crystal & space group & case & theory & remark & formation enthalpy [eV atom⁻¹] \\
\hline
ordered AlP0.75As0.25 & Cm & - & PBE+D3 & doubtful: it includes the strain energy of another functional's geometry & -0.6 \\
ordered ZnS0.5Se0.5 & P-4m2 & - & PET-OMAD-S (machine-learned potential) & - & -0.7 \\
PdPt3Ge2Si2 & Pm & - & GGA-PBE & - & -0.6 \\
Ca3BiPO8 & R3m & - & GGA-PBEsol & - & -2.3 \\
Sr2LaNbO6 & P4/mmm & - & r2SCAN meta-GGA & - & -3.0 \\
TaWS2Se2 & - & nanosheet & GGA-PBEsol & - & -0.8 \\
Rb2LiTe3 & Cmcm & - & GGA-PBEsol & - & -0.7 \\
FeNiP4 & P4/mmm & - & GGA-PBE & - & -0.2 \\